Calculated properties

Calculations on a near-interface V_As in a pseudomorphic In0.5Ga0.5As/InP(001) heterostructure (z = 3.7 Å into In0.5Ga0.5As, with z = 0 at interface 1, site surrounded by 2 Ga and 2 In nearest neighbours) with r²SCAN (remark: one site in one model; one charge is only metastable; the defect moves or rebonds away from this site; not converged with the cell's size; the same calculation in HSE06 missed its lab check) yield a -1/-3 trap level above the In0.5Ga0.5As valence band edge of 0.80 eV and a -2/-3 trap level above the In0.5Ga0.5As valence band edge of 0.72 eV.

Calculations on the substitutional-interstitial W-C pair (W on the Mo site) in molybdenum (Mo) (#229) (108-site cell, d_pair = 3.94 Å, 1 host neighbor in common, CN(C–Mo) = 6) with PBEsol on rescaled r2SCAN geometries (remark: not checked against measurements) yield a pair binding energy (positive when binding is favorable) of -0.032 eV.

Calculations on the reaction Si2Cl6* → 2 SiCl3* on Mo/Si-terminated tetragonal MoSi2(110) with RPBE//rev-vdW-DF2 (remark: the barrier may be too low, as DFT didn't follow the whole path; it probably has a faster way to split) yield an activation energy (Ea) relative to the adsorbed reactant state of 0.39 eV and an ETS − E(gas-phase reactant) of 0.33 eV.

With DD-r2SCAN, we obtain for the O self-interstitial in C-type yttrium oxide (total spin moment of 0 μB in the 0 charge state and 1 μB in the -1 charge state, with a metastable structure in the 0 charge state) (remark: a lower electronic state was found; one charge is never the lowest (negative U); one vibration describes it poorly; such barriers missed their lab check, and real ones can be far lower) a classical electron-capture energy barrier from the crossing of the configuration-coordinate curves, initial charge 0 of 0.06 eV.